{"compound": "Fe2Co5Ni5", "space_group": "C2/m", "method": "HSE06", "remark": "doubtful: the cells may be in different spin or electronic states, so their differences needn't come from the stated change", "magnetization M [μB per atom]": 1.65}
{"compound": "Al", "system": "(0001) film, about 14 Å thick, with Ti for the outermost Al", "method": "PBEsol+SOC", "magnetization M [μB per atom]": 0.28}
{"compound": "palladium nickel fluoride PdNiF6", "space_group": "R-3, #148", "system": "(10-10) face, 5.7 Å film", "method": "PBEsol", "magnetization M [μB per atom]": 0.12}
{"compound": "silver nickel oxide AgNiO2", "system": "thin film exposing the (001) face, about 7 Å thick (on the ordered crystal's own axes), with Cu for the outermost Ag", "method": "r2SCAN", "magnetization M [μB per atom]": 0.25}
{"compound": "Ni-Au compound NiAu", "space_group": "P4/nmm, #129", "system": "(101) face, 10.4 Å film", "method": "HSE06", "remark": "doubtful: the cells may be in different spin or electronic states, so their differences needn't come from the stated change", "magnetization M [μB per atom]": 0.47}
{"compound": "Rh-Co-Ni compound RhCo5Ni2", "space_group": "Pmmn, #59", "system": "(100) face, 8.1 Å film", "method": "HSE06", "remark": "doubtful: the cells may be in different spin or electronic states, so their differences needn't come from the stated change", "magnetization M [μB per atom]": 1.57}
{"compound": "barium molybdenum iron phosphide BaMoFeP2", "space_group": "I-4m2, #119", "system": "(100) face, 5.8 Å film", "method": "PBEsol", "magnetization M [μB per atom]": 0.59}
{"compound": "orthorhombic GdAlO3", "method": "HSE06", "magnetization M [μB per atom]": 1.40}
{"compound": "Pt", "system": "thin film exposing the (111) face, about 9 Å thick, with Co for the outermost Pt", "method": "HISS", "remark": "doubtful: the cells may be in different spin or electronic states, so their differences needn't come from the stated change", "magnetization M [μB per atom]": 1.28}
{"compound": "monoclinic TbHO2", "system": "(010) face, 3.6 Å film", "method": "PBEsol", "magnetization M [μB per atom]": 1.50}
{"compound": "Ir-Co-Ga compound IrCoGa2", "space_group": "P4/mmm, #123", "system": "(110) face, 4.2 Å film", "method": "r2SCAN", "magnetization M [μB per atom]": 0.37}
{"compound": "Mn-Ir compound MnIr5", "space_group": "P2/m, #10", "method": "r2SCAN", "magnetization M [μB per atom]": 0.49}